Computed values

1. SnS2, two-dimensional crystal: rVV10 conduction band minimum below the vacuum level 5.35 eV
2. ordered GaSb0.5As0.5 (P-4m2), m/n superlattice, m = 3, n = 3: PBEsol crystallographic density Dx 5.465 g/cm³, avg. NN distance rNN 2.541 Å, unit cell dimension a 4.172 Å, length of lattice vector c 17.60 Å, average distance between Sb and its 4 nearest neighbours 2.612 Å, average distance between As and its 4 nearest neighbours 2.491 Å
3. WSeTe, two-dimensional crystal, untwisted bilayer, Te facing a hollow of the other layer: LDA (VWN) calculated lowest direct bandgap 1.004 eV
4. ordered Ba0.5Sr0.5Hf0.5Zr0.5O3 (P4mm), m/n superlattice, m = 1, n = 1: PBE crystallographic density Dx 6.679 g/cm³, avg. NN distance rNN 2.253 Å, unit cell dimension a 4.187 Å, length of lattice vector c 8.376 Å, average distance between Zr and its 6 nearest neighbours 2.099 Å, average distance between Hf and its 6 nearest neighbours 2.089 Å
5. ordered In0.5Ga0.5BPSb (P3m1), m/n superlattice, m = 1, n = 1: LDA heat of formation 0.07 eV/atom
6. PbSnCSi (Pm), m/n superlattice, m = 4, n = 4: PBEsol heat of formation 0.89 eV/atom
7. ordered Zr0.5Ti0.5MoN2 (Pmm2), m/n superlattice, m = 1, n = 1: PBE mean density of states in a window of roughly ±0.4 eV centred on EF 0.530 states/eV per atom
8. YTaSi2 (Pmc21): PBEsol heat of formation -0.61 eV/atom